Within harmonic transition-state theory on RPBE//rev-vdW-DF2, H abstraction from CH3OH* to give CH2OH* and H* on Ru(10-15) bearing 1.8 PhEt per nm² (1.69 nm² cell, PhEt: ethylbenzene) is found to have a log10 of the reverse rate constant in s⁻¹ at 300 °C, per site at unit coverages of 3.1.
CH3C(a) → CH3(a) + C(a) on the Si-terminated (111) face of the C54 polymorph of TiSi2 was studied in harmonic transition-state theory on RPBE//rev-vdW-DF2 (remark: the surface itself rearranges), where its log10 of the reverse rate constant in s⁻¹ at 300 °C, per site at unit coverages equals 1.9.
Within harmonic transition-state theory on r2SCAN+rVV10//rev-vdW-DF2, the reaction NH3* + Cl* → NH2* + HCl* on Ni/Si-terminated NiSi(010) (axes b < a < c) (remark: the same calculation in rev-vdW-DF2 missed its lab check on barriers) is found to have a log10 of the reverse rate constant in s⁻¹ at 300 °C, per site at unit coverages of 12.7.
F atom transfer from adsorbed SiF3I to the Si-terminated CoSi2(111) surface, leaving SiF2I* was studied in harmonic transition-state theory on RPBE//rev-vdW-DF2 (remark: a lower path, on which other bonds change too, may exist), where its log10 of the reverse rate constant in s⁻¹ at 300 °C, per site at unit coverages equals -1.1 and its log10 of the reactive sticking probability at 300 °C equals -17.4.
Within harmonic transition-state theory on RPBE//rev-vdW-DF2, the elementary step SiH2I2* + * → SiH2I* + I* on tetragonal WSi2(112) with Si termination is found to have a log10 of the reverse rate constant in s⁻¹ at 300 °C, per site at unit coverages of -2.8 and a log10 of the reactive sticking probability at 300 °C of -8.9.
Within harmonic transition-state theory on optB88-vdW//rev-vdW-DF2, the reaction Mo((CH3)3CN)2(CH3)Cl* → Mo((CH3)3CN)2Cl* + CH3* on Mo(110) (remark: the same calculation in rev-vdW-DF2 missed its lab check on barriers; further bonds break past the saddle) is found to have a log10 of the reverse rate constant in s⁻¹ at 300 °C, per site at unit coverages of 8.1.
Within harmonic transition-state theory on RPBE//rev-vdW-DF2, the Al(C2H5)2 + CoCl2 → Al(C2H5)2Cl + CoCl reaction with all species adsorbed on Al/Co-terminated CoAl(110) (remark: the program warned about an electronic state; the saddle has no imaginary mode on a rigid slab; close to its periodic image, so may depend on the cell's size; the saddle is only one stage's, and another may be higher; the barrier may be too low, as DFT didn't follow the whole path; DFT didn't follow the whole path) is found to have a log10 of the reverse rate constant in s⁻¹ at 300 °C, per site at unit coverages of 3.8.
Within harmonic transition-state theory on RPBE//rev-vdW-DF2, the surface reaction MoO2Cl2(ads) + SiCl3(ads) → MoO2Cl(ads) + SiCl4(ads) on Si-terminated tetragonal MoSi2(112) (remark: the surface itself rearranges; further bonds break past the saddle) is found to have a log10 of the reverse rate constant in s⁻¹ at 300 °C, per site at unit coverages of -6.4.
the surface reaction Al(C2H5)3Cl* + TaCl4* ⟶ Al(C2H5)2Cl* + Ta(C2H5)Cl4* on the Al-terminated Al3Ta(110) slab was studied in harmonic transition-state theory on r2SCAN+rVV10//rev-vdW-DF2 (remark: the same calculation in rev-vdW-DF2 missed its lab check on barriers; the surface itself rearranges), where its log10 of the reverse rate constant in s⁻¹ at 300 °C, per site at unit coverages equals -2.5.
the reaction I2* → 2 I* on Co(0001) was studied in harmonic transition-state theory on rev-vdW-DF2 (remark: this method missed its lab check on barriers; no saddle, as the path falls straight to the products; a reactant or product has no intact minimum), where its log10 of the reverse rate constant in s⁻¹ at 300 °C, per site at unit coverages equals -12.2.
Within harmonic transition-state theory on r2SCAN+rVV10//rev-vdW-DF2, the step in which adsorbed Co(CH2CHCH2)(CO)3 and adsorbed H react to give adsorbed Co(CO)3 and adsorbed CH3CHCH2 on Co/Si-terminated CoSi(100) (remark: the same calculation in rev-vdW-DF2 missed its lab check on barriers; the saddle is only one stage's, and another may be higher; DFT didn't follow the whole path; the slab's lower magnetic state isn't used) is found to have a log10 of the reverse rate constant in s⁻¹ at 300 °C, per site at unit coverages of -10.5.
Within harmonic transition-state theory on rev-vdW-DF2, the reaction Rh(CO)4* → Rh(CO)3* + CO* on Rh(111) precovered with 4.0 CO per nm² (1.01 nm² cell) (remark: this method missed its lab check on clean surfaces' barriers) is found to have a log10 of the reverse rate constant in s⁻¹ at 300 °C, per site at unit coverages of 7.6.
AlFI(ads) → AlF(ads) + I(ads) on RhAl(110) with mixed Al/Rh termination was studied in harmonic transition-state theory on RPBE//rev-vdW-DF2 (remark: DFT didn't follow the whole path), where its log10 of the reverse rate constant in s⁻¹ at 300 °C, per site at unit coverages equals 7.2.
the surface reaction CH2OH(ads) → CH2(ads) + OH(ads) on Mo/N-terminated β-Mo2N(001) was studied in harmonic transition-state theory on RPBE//rev-vdW-DF2, where its log10 of the reverse rate constant in s⁻¹ at 300 °C, per site at unit coverages equals -0.3.
Within harmonic transition-state theory on RPBE//rev-vdW-DF2, the dissociation of adsorbed CO2 into adsorbed CO and O on O-precovered Ir(111) (5.8 O atoms per nm²) (slab cell with a surface area of 1.03 nm²) (remark: the barrier may be too high, as the path starts above the reactants' lowest state) is found to have a log10 of the reverse rate constant in s⁻¹ at 300 °C, per site at unit coverages of 3.0 and a log10 of the unblocked reaction probability per gas-surface encounter at 300 °C (no blocking by the layer) of -16.3.
the conversion of adsorbed Ti(N(CH3)2)2Cl2 and AlH2 species into adsorbed Ti(N(CH3)2)2Cl and AlH2Cl species on γ-TiAl(110) with Al termination was studied in harmonic transition-state theory on optB88-vdW//rev-vdW-DF2 (remark: the same calculation in rev-vdW-DF2 missed its lab check on barriers; a bond is so stretched that an adsorbate may be little more than its pieces), where its log10 of the reverse rate constant in s⁻¹ at 300 °C, per site at unit coverages equals 4.8.